Q: What does PBEsol on HSE06 geometries give for Ge on Ga's site next to a vacancy of N in wurtzite GaN (space group P63mc) (charge +1, spin 1/2, about C3v symmetry, nucleus: Ga with 4 N at 1.94 to 1.95 Å, 5.2 Å from the atom with the most spin) (remark: the isotropic part lacks core polarization)?
A: The isotropic hyperfine parameter a(⁶⁹Ga) is -9.84 MHz and the axial hyperfine coupling constant b of ⁶⁹Ga (with A∥ = a + 2b) is 0.48 MHz.